DFT results

With r2SCAN, we obtain for C on Al's site next to C on O's site in α-Al2O3 in R-3c (in its lowest form at each charge) (remark: not checked against measurements) a lowest principal value of the elastic dipole (positive if it expands the crystal) (charge -3, Fermi level at the valence band top) of 4.6 eV, a middle principal value of the elastic dipole (positive if it expands the crystal) (charge -3, Fermi level at the valence band top) of 28.7 eV and a highest principal value of the elastic dipole (positive if it expands the crystal) (charge -3, Fermi level at the valence band top) of 40.9 eV. With HSE06-D3(BJ)//r²SCAN+rVV10, we obtain for the etch step (*O)3SiF + HF(g) + NH3(g) → (*O)2SiF2 + *OH + NH3(g) (HF breaking the Si-O back bond, with NH3 as the proton's relay) on α-cristobalite SiO2(101) with a surface NH2 density of 4.9 nm⁻² (in-plane cell area of 1.63 nm²) (remark: not checked against measurements; a better way to the gas may need less; the surface is metastable, as it has a lower form) a desorption energy of the gaseous product of 0.38 eV. Calculations on graphene with an adsorbed Mo_5 cluster (lowest-energy structure found, unreacted with the surface) with PBEsol (remark: the same calculation in r2SCAN+rVV10 missed its lab check; the program warned about an electronic state) yield a binding energy per atom against isolated adatoms (positive if bound) of 3.17 eV. With r²SCAN+rVV10, we obtain for the reaction Si-H* + TaF5 → Si-TaF4* + HF (ligand exchange on a hydrogen-ended surface) on Si(100)-(2×1), with one H on each dimer atom (1.18 nm² cell) a change in the cell's outward dipole (at the transition state, from the surface before the step) of -0.23 e Å, a Hirshfeld charge of the reacting Si atom (at the transition state) of -0.06 e, a Hirshfeld charge of the reacting H atom (at the transition state) of 0.04 e, a Hirshfeld charge of the reacting Ta atom (at the transition state) of 1.08 e, a Hirshfeld charge of the reacting F atom (at the transition state) of -0.18 e and a change in the cell's outward dipole (after the step, with any gaseous product gone, from the surface before the step) of -0.11 e Å. Calculations on the dissociation of adsorbed CH3OH into adsorbed CH2OH and H on Mo(110) at an EtCp precoverage of 2.3 nm⁻² (A = 1.75 nm²) with harmonic transition-state theory on RPBE//rev-vdW-DF2 yield a log10 of the backward rate constant in s⁻¹ (300 °C, per site at unit coverages) of 5.7. Calculations on Si_O in tetragonal perovskite BaTiO3 (Wyckoff 1b site, 2-fold coordinated by Ti, mean neighbour distance 2.05 Å) with HSE06 (remark: the perfect host is probably unstable at 0 K; this charge state isn't settled) yield a distance from the Si atom to its nearest neighbour, O (charge +6) of 1.62 Å and a displacement of the Si atom from the lattice site (charge +6) of 1.69 Å. Calculations on a Cl atom (in Cl3Si; bonded to Si, and to Zn of the surface; Cl-Si 2.10 Å, Cl-surface Zn 2.56 Å) of the adsorbed product of the step Si2Cl6 → SiCl3* + SiCl3* (SiCl3 = trichlorosilyl) on bare wurtzite ZnO(10-10) (coverage 0.75 per nm²) with PBEsol ΔSCF on r²SCAN+rVV10 geometries (remark: its lab check passed, but had no case like this; the product may have lower forms) yield a core-level Cl 2p3/2 binding energy (from the vacuum level of the adsorbate-free surface, calibrated to one measured line) of 205.63 eV. With r2SCAN, we obtain for an extra In atom in densified amorphous SiO2 (charge +1, mean over cells) (remark: the glass is a bond-switching model) a Bader charge of In (at the transition state of migration) of 0.89 e, a net spin moment (at the transition state of migration) of 0.0 μB, a distance from In to its nearest atom (at the transition state of migration) of 2.34 Å and a strain energy of the glass (at the transition state of migration) of 1.23 eV.